Calculated properties

| Crystal | Functional | Remark | log10 of the reverse rate constant in s⁻¹ at 300 °C, per site at unit coverages |
|---|---|---|---|
| the reaction NH3* + O* → NH2* + OH* on Al-terminated γ-TiAl(110) | harmonic transition-state theory on r2SCAN+rVV10//rev-vdW-DF2 | the same calculation in rev-vdW-DF2 missed its lab check on barriers; the surface itself rearranges; the slab's lower magnetic state isn't used | 7.5 |